Computed values

Formula, Space group, System, Theory, Magnetic moment [μB per atom]
VFeLi₂F₇, #44, -, PBE+U, 0.18
Ni₂ZnO₄, #74, -, DFT (r2SCAN), 0.12
rutile-type VF₂, -, +0.5% biaxial strain in the (001) plane, HSE03, 1.00
CoZr₂AsP, #194, -, DFT-PBE, 0.10
TaFeLaKO₆, #216, -, DFT-PBEsol, 0.48
B2 CoHf, #221, on the lattice of HfRu, SCAN, 0.48
SnVS₄, -, free-standing 2D crystal, DFT-PBE, 0.12
beta-Fe₂PO₅, #141, -, DFT (r2SCAN), 0.00